Simulation summary

Formula; System; Functional; Result
low-cristobalite SiO2(101) carrying 4.9 single (Q³) SiOH groups per 100 Å²; reaction O-H* + SiH2I2 → O-SiHI2* + H2 (first ligand exchange), 1.63 nm² supercell; r2SCAN+rVV10; "highest occupied level of the slab relative to the vacuum level before the reaction -8.31 eV; position of the initial slab's lowest empty electronic state relative to E_vac -1.60 eV; outward dipole change Δμ per cell (TS − initial surface) -0.11 e Å"
β-Si3N4(0001) surface with 6.0 NH2/nm² and 6.0 NH/nm²; "reaction N-SiH2I* + H → N-SiHI* + H2 (hydrogen abstraction by a radical; following N-H* + SiH2I2 → N-SiH2I* + HI; the grafted Si is bonded to one NH of the surface), 1.50 nm² supercell"; r2SCAN+rVV10; "highest occupied level of the slab relative to the vacuum level before the reaction -4.80 eV; position of the initial slab's lowest empty electronic state relative to E_vac -0.94 eV; vacuum-referenced highest occupied level of the reacted slab once any volatile product has desorbed -4.87 eV; vacuum-aligned lowest empty level of the slab after reaction and purge of any gaseous product -2.93 eV"